Simulation summary

BaScIr6Si4 (barium scandium iridium silicide) in P6/mmm, no. 191 (external pressure of 6 GPa) was studied in GGA-PBEsol, where its change in volume equals -2.742 %.

Within GGA-PBE, ditantalum pentoxide (Ta2O5) in I4/mmm, no. 139 (external pressure of 10 GPa) is found to have a change in volume of -6.460 %.

Within GGA-PBEsol, Sr2PbZrO6 (strontium lead zirconium oxide) in P4/mmm, no. 123 (external pressure of 1.5 GPa) is found to have a change in volume of -0.995 %.

Pb2Cs2Cl3Br3 in P-4m2, no. 115 (external pressure of 4 GPa) was studied in GGA-PBEsol, where its change in volume equals -12.33 %.

Within r²SCAN, CuIn2SnO6 (copper indium tin oxide) in P-6m2, no. 187 (external pressure of 10 GPa) is found to have a change in volume of -5.102 %.

Within GGA-PBE, Ni3Cu3Sn2 intermetallic in R-3m, no. 166 (external pressure of 20 GPa) is found to have a change in volume of -10.52 %.

Within GGA-PBEsol, InLiO (indium lithium oxide) in P4/mmm, no. 123 (external pressure of 7.5 GPa) is found to have a change in volume of -8.102 %.

FeCo2 intermetallic in P-6m2, no. 187 (external pressure of 12 GPa) was studied in GGA-PBEsol (remark: doubtful: the cells may be in different spin or electronic states, so their differences needn't come from the stated change), where its change in volume equals -6.575 %.

Within GGA-PBEsol, Cd2SSe in P3m1, no. 156 (external pressure of 0.5 GPa) is found to have a change in volume of -0.849 %.

Within r²SCAN, MoNb5C3B3 in P3m1, no. 156 (external pressure of 5 GPa) is found to have a change in volume of -1.764 %.

Within GGA-PBEsol, MgNi3O4 (magnesium nickel oxide) in R-3m, no. 166 (external pressure of 1.5 GPa) is found to have a change in volume of -0.708 %.

La2ScAlO6 (lanthanum scandium aluminum oxide) in P4/mmm, no. 123 (external pressure of 1.5 GPa) was studied in GGA-PBEsol, where its change in volume equals -0.779 %.